Simulation summary

Compound  Space group  Case  Functional  Result
MgSbS2Br  C2/m  -  DFT-PBEsol  transverse speed of sound in a polycrystal 2.444 km/s; elastic Debye temperature 284.7 K
orthorhombic As3 S1 Sc4  Cmmm, no. 65  -  HISS  lowest optical phonon at the zone centre (negative if imaginary) 116.5 cm⁻¹
rhombohedral intermetallic Ti$_2$CuAl$_3$  R$\bar{3}$m, no. 166  under biaxial strain of +1.5% in the (11$\bar{2}$0) plane  DFT (r2SCAN)  lowest optical phonon at the zone centre (negative if imaginary) 120.8 cm⁻¹
ottemannite (Sn$_2$S$_3$)  Pnma, no. 62  under uniaxial strain of +1.5% in the [010] direction  hybrid DFT (HSE06)  longest distance from S to its first shell of neighbours 2.684 Å; mean transverse strain -0.793 %